First-principles data

[HSE06 on r²SCAN geometries] melt-quenched amorphous InGaZnO4 (quench rate 270 K/ps), In atom (bonded to 4 O; 3.42 Å from the defect) at interstitial H (charge +1; as a hydroxyl; nearest metals Zn at 2.4 Å, Zn at 2.5 Å, Ga at 2.6 Å, In at 2.8 Å and Zn at 2.8 Å) (remark: such values missed their lab check, which had only other elements; a learned potential made the glass; includes a lasting rearrangement of the glass): QCC C_Q for In-115 = 158 MHz
[r²SCAN with semicore states] amorphous In-Ga-O with In:Ga = 1:1, In atom (bonded to 6 O at 2.06 to 2.43 Å), pristine structure from quench run 2 (remark: such values missed their lab check, which had only other elements; a learned potential made the glass): QCC C_Q for In-115 = -216 MHz
[HSE06 on r²SCAN geometries] amorphous In-Ga-Zn oxide (In:Ga:Zn = 4:1:1), In atom (bonded to 5 O; 3.87 Å from the defect) (the lower in coupling of 2 such) at an O vacancy (charge 0; the missing O was bonded to 1 In and 2 Ga; nearest metals Ga at 1.4 Å, In at 1.9 Å, Ga at 2.0 Å, In at 3.5 Å and In at 3.6 Å) (remark: such values missed their lab check, which had only other elements; a learned potential made the glass): QCC C_Q for In-115 = -166 MHz
[HSE06 on r²SCAN geometries] a-InGaZnO (In:Ga:Zn = 2:3:1), In atom (bonded to 5 O; 3.03 Å from the defect) at interstitial H (charge -1; as a hydroxyl; nearest metals Ga at 2.4 Å, In at 2.6 Å, Ga at 2.6 Å, In at 3.0 Å and Zn at 3.1 Å) (remark: such values missed their lab check, which had only other elements; a learned potential made the glass; metals trap two of the electrons, and in HSE06 such forms are almost never as stable as charge +1): QCC C_Q for In-115 = 201 MHz
[LAK on r²SCAN geometries] amorphous In-Ga-O with In:Ga = 3:1, In atom (bonded to 5 O at 2.04 to 2.57 Å), pristine structure from quench run 4 (remark: such values missed their lab check, which had only other elements; a learned potential made the glass; the sign means little, as η is near 1): QCC C_Q for In-115 = 351 MHz
[HSE06 on r²SCAN geometries] a-InGaZnO (In:Ga:Zn = 4:2:3), In atom (bonded to 6 O at 2.11 to 2.41 Å), pristine structure from quench run 6 (remark: such values missed their lab check, which had only other elements; a learned potential made the glass): QCC C_Q for In-115 = 229 MHz
[r2SCAN] a-InGaZnO (In:Ga:Zn = 10:1:1), In atom (neighbours O at 2.15, 2.17, 2.18, 2.18, 2.22 and 2.22 Å; nearest metal In at 3.14 Å; 2.91 Å from the defect) at interstitial H (charge +1; as a hydroxyl; nearest metals In at 2.5 Å, In at 2.6 Å, In at 2.8 Å, In at 2.9 Å and In at 2.9 Å) (remark: such values missed their lab check, which had only other elements; a learned potential made the glass; the structure isn't a minimum in HSE06; includes a lasting rearrangement of the glass; the sign means little, as η is near 1): QCC C_Q for In-115 = 81 MHz, η (EFG) = 0.95
[LAK on r²SCAN geometries] amorphous In-Zn-O with In:Zn = 2:1, In atom (bonded to 6 O at 2.11 to 2.31 Å), pristine structure from quench run 1 (remark: such values missed their lab check, which had only other elements; a learned potential made the glass): QCC C_Q for In-115 = 232 MHz